crystal; system; functional; remark; result
substrate-free Hf₀.₅Zr₀.₅O₂ film with a thickness of 2 cation layers, cut parallel to the (010) plane of the polar Pca21 crystal; polar axis c, Hf and Zr in alternate planes, in-plane lattice relaxed, with areas as cut, bare; r2SCAN+rVV10; "not checked against measurements; the film left that phase as it relaxed, and what it became depends on the search"; "⟨dM–O⟩ for surface μ_2-O 1.96 angstrom; average Bader charge of surface O_2c -1.20 e; ⟨dM–O⟩ for surface μ_4-O 2.22 angstrom; average Bader charge of surface O_4c -1.36 e"
freestanding anatase (I41/amd) TiO₂ (001) slab with 8 cation layers; clean surface; r2SCAN+rVV10; not checked against measurements; "⟨dM–O⟩ for surface μ_2-O 1.97 angstrom; average Bader charge of surface O_2c -1.10 e; ⟨dM–O⟩ for surface μ_3-O 1.94 angstrom; average Bader charge of surface O_3c -1.19 e"
freestanding (010)-oriented monoclinic HfO₂ (P21/c) thin film with a thickness of 8 cation layers; clean surface; r2SCAN+rVV10; not checked against measurements; "⟨dM–O⟩ for surface μ_2-O 1.98 angstrom; average Bader charge of surface O_2c -1.24 e; ⟨dM–O⟩ for surface μ_4-O 2.22 angstrom; average Bader charge of surface O_4c -1.37 e"
a free-standing (001) film of 6 cation layers cut from tetragonal (P42/nmc) ZrO2; indexed on a 3.6 × 3.6 × 5.2 Å cell, 1×2 cell, bare; r2SCAN+rVV10; not checked against measurements; "⟨dM–O⟩ for surface μ_2-O 2.03 angstrom; average Bader charge of surface O_2c -1.27 e; ⟨dM–O⟩ for surface μ_4-O 2.25 angstrom; average Bader charge of surface O_4c -1.34 e"